Simulation summary

BiSbS3 (R3m) was studied in GGA-PBEsol, where its heat of formation equals 0.17 eV atom⁻¹. Within r²SCAN, cubic GaSi3 (Fm-3m, cubic) (remark: doubtful) is found to have an average DOS within approximately ±0.2 eV of the Fermi level of 0.447 states/eV per atom and a mean Fermi speed of 13.41 10⁵ m/s. rhombohedral Sb2Ga3N5 (R3m, rhombohedral) was studied in GGA-PBEsol (remark: doubtful), where its heat of formation equals 0.01 eV atom⁻¹. Within LDA, Cs2Zn3ZrF12 (R-3m) (+3.6% biaxial strain in the (0001) plane, other dimensions held) is found to have an energy difference ΔE with respect to the unstrained lattice of 15.51 meV atom⁻¹ and a mean in-plane stress σ_∥ (positive = tensile) of 4.083 GPa. tetragonal Hg6S5Se (P-4m2, tetragonal) was studied in PBE+D3(BJ), where its lowest optical-branch frequency at the BZ center (negative for an imaginary mode) equals 15.39 cm⁻¹. Within PET-MAD-S 1.6 (machine-learned potential), rhombohedral Al2NP (R3m, rhombohedral) is found to have a single-crystal elastic constant C44 of 60.92 GPa, a Poisson's ratio (Hill) of 0.265, a Vickers hardness H_V from an empirical formula of 10.22 GPa, a polycrystalline P-wave velocity of 8.762 km/s, a polycrystalline transverse sound velocity of 4.954 km/s and a Debye temperature (elastic) of 666.8 K. orthorhombic HfGe2NbO8 (Pmm2, orthorhombic) was studied in r2SCAN+rVV10, where its computed E_g equals 0.00 eV. Within GGA-PBE, tetragonal ordered Al0.625Ga0.375N (P-4, tetragonal) (-3.6% biaxial strain parallel to (100)) is found to have an average volume per atom of 10.6 A^3/atom. delafossite PrCuO2 (uniaxial [1-100] strain of +2%, laterally clamped) was studied in GGA-PBE, where its near-E_F spin polarization equals 100 %, its highest spin moment of any atom equals 1.906 Bohr magnetons and its uniaxial normal stress (compression negative) equals 2.651 GPa. Within GGA-PBE, hexagonal Si (P63/mmc, hexagonal) (remark: doubtful) is found to have a mean Fermi speed of 14.41 10⁵ m/s. Within GGA-PBE, monoclinic Mg5Hg (P2/m, monoclinic) is found to have a heat of formation of -0.11 eV atom⁻¹. Within MACE-MPA-0 (machine-learned potential), tetragonal GdCuAs2 (P4/nmm, tetragonal) is found to have an average volume per atom of 19.4 A^3/atom.